DFT results

[r2SCAN+rVV10] bare TiN(100), reaction C6H6 → C6H5* + H* (by C-H scission, with the H going to the surface's N), 1.16 nm² cell (remark: its electronic state is in doubt): H–N separation at the saddle point for the bond that forms = 1.25 Å, C–H separation at the saddle point for the bond that breaks = 1.50 Å, lower bound on the imaginary frequency along the reaction coordinate at the transition state = 1109 cm^-1